DFT results

r²SCAN+rVV10 predicts that In₃Te₄ [R-3m, no. 166] has a total magnetic moment per atom of 0.00 Bohr magnetons per atom. r²SCAN+U+rVV10 predicts that VOF₃ [P-42₁m, no. 113] has a total magnetic moment per atom of 0.00 Bohr magnetons per atom. r2SCAN predicts that Be₃Ca₃Te₂O₁₂ [Ia-3d, no. 230] has a total magnetic moment per atom of 0.00 Bohr magnetons per atom. r²SCAN+U gives W₃Si₂O₁₃ [P-1, no. 2] a total magnetic moment per atom of 0.00 Bohr magnetons per atom. r²SCAN+rVV10 gives SrSi₂O₅ [Pnma, no. 62] a total magnetic moment per atom of 0.00 Bohr magnetons per atom. r2SCAN predicts that K2CdSn [Cmcm] has a total magnetic moment per atom of 0.00 Bohr magnetons per atom. r2SCAN gives CsGe₂I₆ [Fm-3m, no. 225] a total magnetic moment per atom of 0.00 Bohr magnetons per atom. r²SCAN+rVV10 predicts that Na₇SBr₂ [P4/mmm, no. 123] has a total magnetic moment per atom of 0.00 Bohr magnetons per atom. r2SCAN predicts that CoFe₂ [Cmcm, no. 63] has a total magnetic moment per atom of 2.46 Bohr magnetons per atom. r²SCAN+rVV10 predicts that MoK₂O₄ [C2/m, no. 12] has a total magnetic moment per atom of 0.00 Bohr magnetons per atom. LDA gives Ba4As3 [I-43d] a total magnetic moment per atom of 0.00 Bohr magnetons per atom. r2SCAN predicts that Sc2SbTe [R-3m] has a total magnetic moment per atom of 0.00 Bohr magnetons per atom.